DFT results

- Ti(0001) with a terrace F coverage of 3.4 nm⁻², etch step *TiF2 + *F → TiF3(g) (the Ti is an adatom, and takes F from the terrace), 1.19 nm² supercell: r2SCAN+rVV10 (remark: not checked against measurements; r2SCAN+rVV10's magnetism here may be an artefact) reaction energy to the adsorbed products, before desorption 0.58 eV, E_rxn to the adsorbed product (lowest-energy configuration found) 0.51 eV
- the reaction cyclo[CCCH2CH2CCCH2CH]* → cyclo[CCCH2CHCCCHCH2]* + H* on Rh(211): rev-vdW-DF2 (remark: not checked against measurements) reaction energy relative to isolated adsorbed species, without coadsorbate interactions -0.08 eV
- Si2H6* → 2 SiH3* on Cu(111): r2SCAN+rVV10//rev-vdW-DF2 (remark: not checked against measurements; an adsorbate has partly split) reaction energy relative to isolated adsorbed species, without coadsorbate interactions -0.20 eV
- amorphous HfO2 with 6.7 OH per 100 Å² of surface, reaction O-H* + Hf(NMe2)4 → O-Hf(NMe2)3* + HNMe2 (Hf(NMe2)4 = tetrakis(dimethylamido)hafnium) at a full inhibitor layer of methanesulfonic acid (bound by MeSO3H + OH* → CH3SO3* + H2O; 4.2 per nm²), surface cell area 1.19 nm²: HSE06-D3(BJ)//r2SCAN+rVV10 (remark: not checked against measurements; a surface atom is drawn up, over an unknown barrier; one patch of a glass that a learned potential made; other bonds change too) reaction energy from the separated reactants to the adsorbed products -1.35 eV, reaction energy between isolated reactants and isolated products -0.64 eV
- loss of one H atom from adsorbed C2H5 to the Ru(0001) surface, leaving CH3CH* and H*: r2SCAN+rVV10//rev-vdW-DF2 (remark: not checked against measurements) reaction energy relative to isolated adsorbed species, without coadsorbate interactions -0.49 eV
- clean Mo(110) surface, reaction MoO2Cl2 → MoO2Cl* + Cl* at a full inhibitor layer of 3-hexyne (bound by hexyne → C6H9* + ½ H2; 3.3 per nm²), less one molecule per cell,, surface cell area 1.54 nm²: rev-vdW-DF2//r2SCAN+rVV10 (remark: not checked against measurements; other bonds change too) reaction energy from the separated reactants to the adsorbed products -4.15 eV
- Ta(CH3O)2(ads) → Ta(CH3O)(ads) + CH3O(ads) on Al3Ta(110) with Al termination: RPBE//rev-vdW-DF2 (remark: this method puts whole depositions too far uphill) reaction energy relative to isolated adsorbed species, without coadsorbate interactions 0.00 eV
- cyclopentadienyl detachment step on Al–Co-terminated CoAl(110) (Al(N(CH3)2)2(Cp)* → Al(N(CH3)2)2* + (Cp)*): RPBE//rev-vdW-DF2 (remark: this method puts whole depositions too far uphill; the program warned about an electronic state) reaction energy relative to isolated adsorbed species, without coadsorbate interactions -0.27 eV
- the reaction Ta((CH3)3CN)(NH2)* → Ta(NH2)* + (CH3)3CN* on N-terminated ε-TaN(10-11): optB88-vdW//rev-vdW-DF2 (remark: this method puts whole depositions too far uphill) reaction energy relative to isolated adsorbed species, without coadsorbate interactions 0.27 eV
- α-cristobalite SiO2(101) surface with a single-silanol density of 4.9 nm⁻², reaction O-Zr(NMe2)3* + H2O → O-Zr(NMe2)2(OH)* + HNMe2 (co-reactant's ligand exchange; following O-H* + Zr(NMe2)4 → O-Zr(NMe2)3* + HNMe2; the grafted Zr is bonded to one O and one OH of the surface), 1.63 nm² supercell: r2SCAN+rVV10 (remark: not checked against measurements; other bonds change too; the starting surface has a lower form) energy of the separated products relative to the separated reactants -1.51 eV, energy of the adsorbed products relative to the separated reactants, before desorption -1.43 eV
- elementary step CH3Cl* → CH3* + Cl* on the Si-terminated (210) surface of TiSi (cell with b < c < a): optB88-vdW//rev-vdW-DF2 (remark: not checked against measurements) reaction energy relative to isolated adsorbed species, without coadsorbate interactions -1.19 eV
- reaction Ti(CH3)Cl3* + Si* → Ti(CH3)Cl2* + SiCl* on Si-terminated C54-TiSi2(111): optB88-vdW//rev-vdW-DF2 (remark: this method puts whole depositions too far uphill; the surface itself rearranges; a pose that displaces a surface atom is lower) reaction energy relative to isolated adsorbed species, without coadsorbate interactions 0.37 eV
- hydroxylated (001) surface of anatase TiO2, bearing 4.7 terminal OH groups per square nanometre, reaction O-H* + O-Ti(NMe2)3* → (O)2Ti(NMe2)2* + HNMe2 (later ligand exchange; following O-H* + Ti(NMe2)4 → O-Ti(NMe2)3* + HNMe2; the grafted Ti is bonded to one O of the surface), 1.28 nm² supercell: RPBE//r2SCAN+rVV10 (remark: not checked against measurements; may be largely strain) ΔE_rxn (separated products) -0.59 eV, reaction energy to the adsorbed products, before desorption 0.01 eV, desorption energy of the volatile product -0.60 eV
- surface reaction AlCl2* + NiCl2* ⟶ AlCl3* + NiCl* on the Al/Ni-terminated NiAl(110) slab: RPBE//rev-vdW-DF2 (remark: this method puts whole depositions too far uphill) reaction energy relative to isolated adsorbed species, without coadsorbate interactions -0.10 eV
- the reaction dmap* → CH3N(CH3)CH2C(CH3)O* + H* on Ni/Si-terminated NiSi(010) (axes b < a < c), dmap: 1-dimethylamino-2-propoxide: RPBE//rev-vdW-DF2 (remark: not checked against measurements) reaction energy relative to isolated adsorbed species, without coadsorbate interactions -0.15 eV
- the reaction AlH2(Me-amd)* → AlH(Me-amd)* + H* on Ir(111), Me-amd: N,N'-dimethylacetamidinate: optB88-vdW//rev-vdW-DF2 (remark: this method puts whole depositions too far uphill; a bond is so stretched that an adsorbate may be little more than its pieces) reaction energy relative to isolated adsorbed species, without coadsorbate interactions -0.03 eV
- decomposition of chemisorbed or physisorbed AlHCl to surface-bound AlH and Cl on Al/Ir-terminated IrAl(110): rev-vdW-DF2 (remark: this method puts whole depositions too far uphill; a bond is so stretched that an adsorbate may be little more than its pieces) reaction energy relative to isolated adsorbed species, without coadsorbate interactions 1.00 eV
- the reaction SiClF3* → SiClF2* + F* on Si-terminated PtSi(011) (axes b < a < c): RPBE//rev-vdW-DF2 (remark: not checked against measurements) reaction energy relative to isolated adsorbed species, without coadsorbate interactions -1.09 eV
- SiHN(CH3)2* → SiN(CH3)2* + H* on the Si-terminated NbSi2(10-12) surface: RPBE//rev-vdW-DF2 (remark: not checked against measurements) reaction energy relative to isolated adsorbed species, without coadsorbate interactions -0.58 eV
- amorphous Si46N32C26H28 (SiCN:H, [H] = 21 at.%), reaction Si-N + NH3 → Si-NH2 + H-N of one molecule with one Si-N bond, one reaction site chosen for its low-lying saddle point, scissile bond 1.84 Å, target Si with a first shell of 1 N and 3 C, leaving N shared by 3 Si at 84° and 132° to the scissile bond: PBE0-D3(BJ) on r2SCAN+rVV10 geometries (remark: the same calculation in r2SCAN+rVV10 missed its lab check on reaction energies; the glass is a bond-switching model; this glass's gap and easiest reactions may be those of defects) energy of the product minus that of the free molecule plus the empty glass -1.10 eV
- reaction Cu(hfac)(vtms)* + H* → Cu(vtms)* + Hhfac* on Al-terminated θ-CuAl2(001), Hhfac: hexafluoroacetylacetone (enol), hfac: hexafluoroacetylacetonate, vtms: vinyltrimethylsilane, SiC5H12: rev-vdW-DF2 (remark: this method puts whole depositions too far uphill) reaction energy relative to isolated adsorbed species, without coadsorbate interactions -0.47 eV
- amorphous ZrSiO4, reaction Si-O + H2O → Si-OH + H-O of one molecule with one Si-O bond, at one 1.58 Å bond picked as typical, with the attacked Si bonded to 4 O, and the leaving O to 1 Si and 1 Zr at an angle of 140° to the bond: rev-vdW-DF2 on r2SCAN+rVV10 geometries (remark: the same calculation in r2SCAN+rVV10 missed its lab check on reaction energies; a learned potential made the glass; other bonds change too; the search is unsure in glasses with a metal; the attacked bond doesn't fully break) energy of the product minus that of the free molecule plus the empty glass 0.42 eV
- clean W(110) surface, reaction Hf(NMe2)4 → C8H23HfN4* + H* (by C-H scission; Hf(NMe2)4 = tetrakis(dimethylamido)hafnium) at a full inhibitor layer of (dimethylamino)trimethylsilane (bound by SiMe3(NMe2) → SiC5H14N* + ½ H2; 2.0 per nm²), less one molecule per cell,, surface cell area 1.48 nm²: optB88-vdW//r2SCAN+rVV10 (remark: not checked against measurements) reaction energy from the separated reactants to the adsorbed products -2.21 eV
- decomposition of chemisorbed or physisorbed Al(C2H5)Cl2 to surface-bound Al(C2H5)Cl and Cl on Al/Sc-terminated Al3Sc(111): rev-vdW-DF2 (remark: this method puts whole depositions too far uphill) reaction energy relative to isolated adsorbed species, without coadsorbate interactions -0.18 eV